DFT results

Q: What does HSE give for Cu1 O1 S1 Sc1 [R-3m, #166]?
A: The calculated band gap is 2.37 eV.

Q: What does HSE give for LaRhNiSi2 [P4/nmm]?
A: The DOS near EF (about ±0.2 eV) is 0.258 states/eV per atom.

Task: estimate the r²SCAN result for the Pd2 Sn1 Ti2(0001) surface [R-3m, #166] (t_film = 4.7 Å).
Answer: DOS near EF (about ±0.2 eV) 0.563 states/eV per atom, spin polarisation of the electronic states near the Fermi level 51.27 % and largest local spin magnetic moment μ_spin 0.622 Bohr magnetons

Task: estimate the GGA-PBEsol result for a Pb substitutional on Sn in Sn1 Y1 Zn1 [P6_3/mmc, #194] (site fraction 1/12).
Answer: substitution energy 0.58 eV

Task: estimate the r2SCAN+SOC result for the Rh2 Si1 Ti1(100) surface [I4/mmm, #139] (t_film = 7.8 Å) (remark: doubtful: it includes the strain energy of another functional's geometry).
Answer: E_surf 2.31 J/m2

Q: What does vdW-DF2 give for MoPd2Si3 [Pmc21]?
A: The calculated band gap is 0.00 eV.

Task: estimate the r2SCAN+D3(BJ) result for a nanosheet of Np1 O5 Se1 [P2_1/m, #11] (layer number N = 1).
Answer: E_f -1.96 eV/atom

Task: estimate the BEEF-vdW result for ditantalum silicide [I4/mcm, #140].
Answer: DOS near EF (about ±0.4 eV) 0.598 states/eV per atom

Task: estimate the GGA-PBEsol result for In1 Pd2 [C2/m, #12].
Answer: DOS near EF (about ±0.2 eV) 0.291 states/eV per atom, Hill-averaged shear modulus GH 54.45 GPa, isotropic Young's modulus in the Voigt–Reuss–Hill (VRH) scheme 146.5 GPa, Hill-averaged Poisson ratio 0.345, longitudinal acoustic velocity (polycrystalline average) 4.524 km/s and polycrystalline transverse sound velocity 2.201 km/s

Q: What does r²SCAN give for Ta3Mn3Co3Al2Ga [Imm2]?
A: The calculated density is 10.89 g/cm^3, the average distance from each atom to its closest neighbor is 2.547 Å, the cell parameter a is 4.169 Å, the lattice parameter b is 12.51 Å, the unit-cell edge length c is 5.897 Å and the mean Ga–neighbor distance (8 nearest neighbors) is 2.562 Å.

Q: What does HSE12s give for the Cr4 Ru1(100) surface [I4/m, #87] (t_film = 12.8 Å)?
A: The DOS near EF (about ±0.2 eV) is 0.671 states/eV per atom.

Task: estimate the PET-OMat-S (machine-learned potential) result for Ag1 Cu1 In2 S8 Sb2 [Imm2, #44].
Answer: polycrystalline transverse sound velocity 2.070 km/s and ΘD (elastic) 244.6 K

Task: estimate the GGA-PBEsol result for Al1 O9 Sc1 Y4 [P2_1/c, #14].
Answer: polycrystalline transverse sound velocity 3.537 km/s and ΘD (elastic) 489.0 K

Task: estimate the HSE result for a (11-20) film of Li2TlAsI6 (about 11 Å thick (on the ordered crystal's own axes), with Cl for the outermost I) (remark: doubtful: a label or description may not fit the structure that was computed).
Answer: calculated band gap 2.46 eV

Task: estimate the r²SCAN result for the Au1 Pt3 Sb8(0001) surface [R-3, #148] (t_film = 3.8 Å) (remark: doubtful).
Answer: DOS near EF (about ±0.2 eV) 0.436 states/eV per atom

Task: estimate the rSCAN result for Cu [Fm-3m].
Answer: DOS near EF (about ±0.4 eV) 0.282 states/eV per atom

Q: What does HISS give for a slab model of the (100) surface of C2 Co1 Sc1 (roughly 12 angstroms thick)?
A: The calculated band gap is 0.00 eV.

Q: What does r2SCAN+SOC give for the (001) surface of PdBiTe [P213] (10.0 Å film) (remark: doubtful: it includes the strain energy of another functional's geometry)?
A: The E_surf is 0.41 J/m2.

Task: estimate the GGA-PBEsol result for the Co1 La2 O6 Rh1(11-20) surface [R-3, #148] (t_film = 8.4 Å) (remark: doubtful).
Answer: E_surf 1.06 J/m2

Q: What does r²SCAN give for a Sb substitutional on Ge in Ge1 In2 Na2 Se6 [Cc, #9] (site fraction 1/4) (remark: doubtful: it includes the strain energy of another functional's geometry)?
A: The substitution energy is 1.50 eV.

Q: What does r²SCAN give for Au2 Hg2 Pt4 Zr1 [Imm2, #44]?
A: The E_f is -0.21 eV/atom.

Q: What does DFT-LDA give for Cu4 In4 S4 Se3 Te1 [P1, #1] (remark: doubtful: it includes the strain energy of another functional's geometry)?
A: The ΔE_mix vs. P1 CuInSeS and P1 CuInTeS is 8.980 meV/atom.

Q: What does r2SCAN+D3(BJ) give for a neutral Se-on-S antisite (site 2 of 7) in TaW3S7Se [Pm] (24-atom cell)?
A: The DOS near EF (about ±0.4 eV) is 0.258 states/eV per atom.

Task: estimate the MS1 result for neutral interstitial Y in Cu2 Mg1 Y2 [P4/mbm, #127] (30-atom host supercell).
Answer: DOS near EF (about ±0.4 eV) 0.707 states/eV per atom

Q: What does OFR2 give for Ge substituting for Al (site 2 of 3) in Ga5Al3Sb8 [Cm] (1 in 6) (remark: doubtful: it includes the strain energy of another functional's geometry)?
A: The substitution energy is 1.15 eV.

Task: estimate the optPBE-vdW result for the Ag1 Sc1 Se2(010) surface [P2_12_12_1, #19] (t_film = 9.8 Å).
Answer: ionization potential (IP) 5.90 eV

Q: What does DFT-LDA give for Ru6 Ta1 W1 [P4/mmm, #123]?
A: The DOS near EF (about ±0.4 eV) is 1.025 states/eV per atom.

Q: What does DFT-LDA give for the Ag1 Bi1 Ni3 Sn2(010) surface [Cm, #8] (t_film = 4.2 Å) (remark: doubtful: it includes the strain energy of another functional's geometry)?
A: The E_surf is 1.09 J/m2.

Task: estimate the MGGAC result for the In3 Mg4(001) surface [Immm, #71] (t_film = 11.1 Å).
Answer: work function Φ 3.65 eV

Q: What does HISS give for the Ge5 S1 Se3 Te1(11-20) surface [R3m, #160] (t_film = 4.0 Å)?
A: The calculated band gap is 1.71 eV.

Q: What does r2SCAN+SOC give for Si8 Ti1 V2 W1 [P2, #3]?
A: The DOS near EF (about ±0.4 eV) is 0.367 states/eV per atom.

Task: estimate the rVV10 result for a neutral I-on-Pb antisite defect in Ba1 I6 Pb2 [R-3m, #166] (36-atom host supercell).
Answer: net spin magnetic moment per cell 1 Bohr magnetons and largest local spin magnetic moment μ_spin 0.357 Bohr magnetons